Calculated properties

SevenNet-0 (machine-learned potential) predicts that a sheet of ZrPtS4 (+2% uniaxial strain in its plane, at right angles to a shortest lattice vector, other dimensions held) has a strain energy of 1.598 meV/atom and a σ<sub>2D</sub> (uniaxial, tensile positive) of 0.692 N/m.
PBE+D2 gives wurtzite aluminum arsenide [P6<sub>3</sub>mc] (biaxial ε<sub>∥</sub> = +3%, (0001) plane) a strain energy of 19.45 meV/atom and an average in-plane stress (σ<sub>xx</sub> + σ<sub>yy</sub>)/2 (tensile > 0) of 4.417 GPa.
EAM (force field) gives AgCuAl<sub>2</sub> [P2/m] (biaxial ε<sub>∥</sub> = -2.4%, (001) plane) (remark: doubtful: it relaxed to a cell whose proportions differ from the given one's by over 8%) a strain energy of 12.52 meV/atom and an average in-plane stress (σ<sub>xx</sub> + σ<sub>yy</sub>)/2 (tensile > 0) of -5.531 GPa.
PET-OMat-S (machine-learned potential) predicts that silver ferrite (AgFeO<sub>2</sub>) [R-3m] (uniaxially strained by +4.5% along [1-100], zero transverse strain) has a strain energy of 3.961 meV/atom and a uniaxial tensile stress (negative in compression) of -0.946 GPa.